orthorhombic Ba₃Ag₂Au₃ (Cmcm) | r²SCAN | ħω_p: 2.50 eV | √⟨v_F²⟩: 4.23 ×10⁵ m/s | ρ0λ product: 36.0 ×10⁻¹⁶ Ω m² | minimum plasma frequency: 2.25 eV | largest principal value of ωp: 2.78 eV | ρλ product along the best axis: 29.5 ×10⁻¹⁶ Ω m²